First-principles data

r²SCAN gives Na3AmF8 [I4/mmm] a formation energy of -3.1 eV/atom.
r²SCAN gives YRu$_2$Zn$_3$ [P6/mmm] a formation energy of -0.2 eV/atom.
r²SCAN predicts that YAsO$_3$ [R3m] has a formation energy of -2.6 eV/atom.
r2SCAN+rVV10 predicts that Na$_2$Tl$_3$I$_3$Br$_2$ [I4/mmm] has a formation energy of -1.1 eV/atom.
r2SCAN+rVV10 gives SrCaMgSbAs [Cmc2$_1$] a formation energy of -1.2 eV/atom.
r²SCAN gives Cr$_6$RuIr$_5$ [Immm] a formation energy of -0.2 eV/atom.
r2SCAN+U predicts that Ca$_2$MnSbO$_6$ [P-1] has a formation energy of -2.5 eV/atom.
r2SCAN+U predicts that CaMnF$_6$ [Fm-3m] has a formation energy of -3.2 eV/atom.